Computed values

We ran HSE06+BSE on ZnBe2S3 (#9) and found that its 589 nm reflectivity is 18.65 % and its 589 nm refractive index is 2.520.

When Hf3In2 (#166) (under an applied pressure of 2 GPa) is calculated with r2SCAN meta-GGA, the 589 nm reflectivity is 50.62 %, the 589 nm refractive index is 3.491, the k (589 nm) is 2.847, the 193 nm refractive index is 1.434 and the k (193 nm) is 2.301.

When V5RhZn2 (#115) is calculated with DFT (PBEsol), the 589 nm reflectivity is 61.64 %, the 589 nm refractive index is 3.460, the k (589 nm) is 4.024, the 193 nm refractive index is 1.026 and the k (193 nm) is 2.227.

We ran DFT (PBEsol) on rhombohedral LaCuO3 and found that its 589 nm reflectivity is 42.58 %, its 589 nm refractive index is 1.406, its k (589 nm) is 2.001, its 193 nm refractive index is 2.007 and its k (193 nm) is 0.721.